Relaxed structures from a DFT study of the reaction Si3H8* → SiH3SiH2SiH2* + H* on Si-terminated IrSi(011) (axes b < a < c) precovered with 8.9 Cl per nm²

They can include metastable forms and reference structures, such as a clean host or a free molecule. Learned potentials proposed many of the starting structures, and made any amorphous part.

A slab (Cl14Ir48Si48), relaxed in rev-vdW-DF2 with the first 48 atoms held:
110
Lattice="13.176 0 0 -5.5698 11.9409 0 0 0 27.5" pbc="T T F"
Si 6.923 2.416 6
Si -0.296 2.818 6
Si 2.237 5.401 6
Si 8.194 5.803 6
Si -2.449 8.386 6
Si 3.507 8.788 6
Si 6.04 11.371 6
Si -1.179 11.774 6
Ir 0.398 0.6 6.788
Ir 4.62 2.107 6.788
Ir 8.888 3.585 6.788
Ir -0.066 5.092 6.788
Ir 4.201 6.571 6.788
Ir 8.423 8.078 6.788
Ir -0.485 9.556 6.788
Ir 3.737 11.063 6.788
Ir 6.696 0.194 7.05
Ir 10.963 1.672 7.05
Ir 2.009 3.179 7.05
Ir 6.277 4.657 7.05
Ir -2.677 6.164 7.05
Ir 1.59 7.643 7.05
Ir 5.812 9.15 7.05
Ir -3.096 10.628 7.05
Si 2.703 0.961 7.837
Si 8.66 1.364 7.837
Si 11.193 3.947 7.837
Si 3.973 4.349 7.837
Si 6.506 6.932 7.837
Si -0.713 7.334 7.837
Si 1.82 9.917 7.837
Si 7.777 10.319 7.837
Si 12.434 0.724 8.916
Si 5.215 1.126 8.916
Si 7.747 3.709 8.916
Si 0.528 4.111 8.916
Si 3.061 6.694 8.916
Si 9.018 7.096 8.916
Si -1.625 9.68 8.916
Si 4.331 10.082 8.916
Ir 10.131 0.415 9.704
Ir 1.222 1.894 9.704
Ir 5.444 3.401 9.704
Ir 9.712 4.879 9.704
Ir 0.758 6.386 9.704
Ir 5.025 7.864 9.704
Ir -3.929 9.371 9.704
Ir 0.339 10.849 9.704
Ir 2.844 4.49 9.944
Ir -1.856 7.488 9.892
Ir 2.43 8.957 9.895
Ir 7.541 1.51 9.986
Ir -1.357 2.997 10.026
Ir 7.12 5.972 9.95
Ir 6.647 10.474 9.965
Ir -2.255 11.938 9.959
Si -1.203 5.316 10.737
Si 4.839 5.64 10.739
Si 0.125 8.622 10.732
Si 3.521 2.279 10.76
Si 9.539 2.659 10.774
Si 7.301 8.266 10.759
Si 2.631 11.224 10.779
Si -4.532 11.598 10.786
Si 0.127 2.054 11.836
Si 6.103 2.493 11.823
Si -0.722 11.04 11.833
Si 5.202 11.501 11.841
Si 8.681 5.127 11.875
Si 1.405 5.501 11.859
Si 3.923 8.089 11.855
Si -3.277 8.457 11.868
Ir 2.095 3.269 12.54
Ir 1.618 7.798 12.478
Ir 6.774 0.302 12.603
Ir 6.343 4.783 12.557
Ir -2.498 6.288 12.568
Ir 5.889 9.274 12.597
Ir -3.017 10.733 12.589
Ir 11.021 1.784 12.689
Ir 3.696 5.851 12.735
Ir 4.173 1.373 12.837
Ir 8.407 2.866 12.808
Ir -0.525 4.284 12.756
Ir 7.97 7.319 12.758
Ir -0.928 8.84 12.856
Ir 3.28 10.345 12.861
Ir 7.554 11.81 12.868
Si 4.293 3.658 13.628
Si -0.278 6.618 13.629
Si 5.674 6.929 13.617
Si 8.992 0.685 13.709
Si 1.951 0.936 13.704
Si 10.382 4.078 13.653
Si 8.116 9.555 13.68
Si 1.093 9.845 13.729
Cl 5.547 0.612 14.725
Cl 0.842 3.592 14.652
Cl 7.141 3.818 14.684
Cl 4.676 9.602 14.727
Cl -2.196 9.727 14.717
Cl 11.88 0.828 14.777
Cl 4.084 3.799 15.682
Cl 10.329 4.239 15.711
Cl -0.079 6.567 15.682
Cl 5.847 6.802 15.675
Cl 8.008 9.534 15.747
Cl 8.85 0.746 15.773
Cl 2.044 0.843 15.77
Cl 1.183 9.766 15.79
